Simulation summary

| Compound | Symmetry | Method | Wavenumber of the lowest-lying optical phonon at the Brillouin zone centre (negative if imaginary) [cm^-1] |
|---|---|---|---|
| V₆MnRu | P4/mmm, #123 | SevenNet-0 (machine-learned potential) | 78.58 |